compound, system, method, remark, result
the gas-phase silylation MoH2Cp2 + SiH4 → MoH2(SiH3)Cp + CpH, -, transition-state theory with Eckart tunneling on r2SCAN-D4//ωB97X-D3(BJ), "not checked against measurements; part of the path wasn't followed, so the barrier may be higher; needs a change of spin, so may be far slower", log10(k∞/cm³ molecule⁻¹ s⁻¹) at 100 °C on the singlet surface -40.7; log10(k∞/cm³ molecule⁻¹ s⁻¹) at 200 °C on the singlet surface -33.2; log10(k∞/cm³ molecule⁻¹ s⁻¹) at 300 °C on the singlet surface -28.4; log10(k∞/cm³ molecule⁻¹ s⁻¹) at 400 °C on the singlet surface -25.2
gas-phase reaction HCl + Si(OH)3(Si(OH)3) → SiH(OH)3 + SiCl(OH)3, "second reactant: a molecular model of an oxygen vacancy, which is an Si-Si bond; surface modeled: silica", transition-state theory with Eckart tunneling on PBE0-D3(BJ)//ωB97X-D3(BJ), not checked against measurements, common logarithm of the high-pressure limiting rate coefficient in cm³ molecule⁻¹ s⁻¹ at 100 °C -22.9; common logarithm of the high-pressure limiting rate coefficient in cm³ molecule⁻¹ s⁻¹ at 200 °C -21.0; common logarithm of the high-pressure limiting rate coefficient in cm³ molecule⁻¹ s⁻¹ at 300 °C -19.7; common logarithm of the high-pressure limiting rate coefficient in cm³ molecule⁻¹ s⁻¹ at 400 °C -18.8
the gas-phase reaction Si(CH3)3(NHSi(CH3)3) + Si(NH2)4 → Si(CH3)3(NHSi(NH2)3) + Si(CH3)3(NH2), second reactant: a molecular model of an amino group; surface modeled: silicon nitride, transition-state theory with Eckart tunneling on PBE0-D3(BJ)//ωB97X-D3(BJ), not checked against measurements, common logarithm of the high-pressure limiting rate coefficient in cm³ molecule⁻¹ s⁻¹ at 100 °C -37.5; common logarithm of the high-pressure limiting rate coefficient in cm³ molecule⁻¹ s⁻¹ at 200 °C -33.0; common logarithm of the high-pressure limiting rate coefficient in cm³ molecule⁻¹ s⁻¹ at 300 °C -30.1; common logarithm of the high-pressure limiting rate coefficient in cm³ molecule⁻¹ s⁻¹ at 400 °C -28.1
gas-phase protolysis WH2Cp2 + HCl → WH2CpCl + CpH, -, transition-state theory with Eckart tunneling on r2SCAN-D4//ωB97X-D3(BJ), the same calculation in ωB97M-V missed its lab check on rates; a far lower saddle may exist, common logarithm of the high-pressure limiting rate coefficient in cm³ molecule⁻¹ s⁻¹ at 100 °C -26.7; common logarithm of the high-pressure limiting rate coefficient in cm³ molecule⁻¹ s⁻¹ at 200 °C -23.8; common logarithm of the high-pressure limiting rate coefficient in cm³ molecule⁻¹ s⁻¹ at 300 °C -21.9; common logarithm of the high-pressure limiting rate coefficient in cm³ molecule⁻¹ s⁻¹ at 400 °C -20.6